Compound & Space group & Functional & Computed E_g [eV] \\
\hline
ZnMn(CO₃)₂ & R3̄ & HSE06 & 5.16 \\